First-principles data

When GaNbO4(001) (P2/c, #13) (12.4 Å thick) is calculated with r2SCAN+D3(BJ)-ATM, the γ_surf is 1.6 J/m^2.

When epsilon-Cu3Sn(001) (Pmmn, #59) (9.6 Å thick) is calculated with vdW-DF2 (remark: doubtful: it includes the strain energy of another functional's geometry), the γ_surf is 0.3 J/m^2.

When AsSeCl (P63mc, #186) is calculated with mTASK, the electron band mass is 0.38 m₀.

When Mg7In2Ga2(100) (C2/m, #12) (3.4 Å thick) is calculated with WC, the mean density of states in a window of roughly ±0.2 eV centred on EF is 0.598 states/eV per atom.

We ran DFT-PBEsol on LaRhSi (P213, #198) and found that its ΔEf is -1.0 eV/atom.

When a thin film exposing the (010) face of CaY2Te3 (thickness ≈ 9 Å) is calculated with DFT (LDA), the mean density of states in a window of roughly ±0.2 eV centred on EF is 0.492 states/eV per atom.

We ran DFT-r2SCAN on Ta4TiPt3 (Cmmm, #65) and found that its Ti–neighbour distance averaged over the 12 closest atoms is 2.883 Å.

When YCuZn (P-62m) is calculated with PET-MAD-S 1.6 (machine-learned potential) (remark: without LO-TO splitting), the highest Γ-point phonon frequency is 179 cm-1.

When Mn6Co5Ga (Cmmm, #65) is calculated with PBEsol+DMFT, the largest paramagnetic-state d-shell local moment at long times is 3.353 μB and the max. d-shell μ_inst is 3.553 μB.

When Zr4NiCu(100) (I422, #97) (6.5 Å thick) is calculated with EAM (force field), the γ_surf is 2.1 J/m^2.

When nitrogen-site silicon (Si_N) (next to 4 Sc and 2 Y) in YSc6InN8 (C2/m, #12) (1/16 substitution) is calculated with optB86b-vdW, the computed ε(lowest unoccupied) − ε(highest occupied) is 0.000 eV.

We ran DFT-r2SCAN on copper-site lead (Pb_Cu) in AgCu2PS4 (Pmn21, #31) (1/8 substitution) and found that its total spin moment ms of the cell is 1 μB and its max. atomic spin moment ms is 0.224 μB.

We ran DFT-HSE06 on BaBiSbB2O7 (R3, #146) and found that its hole effective mass (harmonic mean over directions) is 1.161 m₀.

When Sc3Ru2Ni (P4/mmm) is calculated with DFT-r2SCAN, the mean density of states in a window of roughly ±0.4 eV centred on EF is 0.507 states/eV per atom.

When a neutral strontium vacancy (V_Sr) in SrHfIr2Al (I-4m2, #119) (25-atom cell, chemical potentials of the pure elements) is calculated with DFT-PBEsol, the formation energy E_f is 3.5 eV.

When a neutral osmium vacancy (V_Os) in ThOs2 (Fd-3m, #227) (Os-rich environment, 24 atoms per supercell) is calculated with vdW-DF-cx (remark: doubtful: it includes the strain energy of another functional's geometry), the formation energy E_f is 2.2 eV.

When aluminum-site antimony (Sb_Al) in MnAl (Pm-3m, #221) (1/16 substitution) is calculated with DFT-PBEsol, the mean density of states in a window of roughly ±0.4 eV centred on EF is 1.005 states/eV per atom, the spin polarization around the Fermi energy is -76.48 %, the total spin moment ms of the cell is 27.24 μB and the max. atomic spin moment ms is 1.833 μB.

We ran DFT (LDA) on KFeAlH6 (C2) and found that its computed electronic band gap is 1.1 eV.

We ran DFT-r2SCAN on MgZn2-type KNa2 and found that its a is 7.457 Å, its c is 12.30 Å, its density is 0.954 g/cm3, its mean nearest-neighbor separation is 3.947 Å and its minimum distance between any two atoms is 3.727 Å. As measured, it has a = 7.5, c = 12.3 Å (MgZn2 type (C14)).

We ran DFT-r2SCAN on a neutral native carbon interstitial (C_i) in Si3C2Ge (P-4m2, #115) (48-atom simulation cell) and found that its largest displacement of a host atom is 0.593 Å.

When a neutral arsenic vacancy (V_As) in xenotime-type ScAsO4 (36-atom simulation cell) is calculated with DFT-PBEsol, the computed maximum gap around the Fermi energy is 1.396 eV and the computed ε(lowest unoccupied) − ε(highest occupied) is 0.839 eV.

We ran MS2 on MgGa2Se2Te2 (C2, #5) (remark: doubtful) and found that its electron band mass is 0.21 m₀.

We ran LDA (VWN) on NdCuSi (P63/mmc, #194) and found that its computed electronic band gap is 0.0 eV.

When Ca3MgS2O2 (Cmmm, #65) is calculated with Hartree-Fock, the computed electronic band gap is 10.9 eV.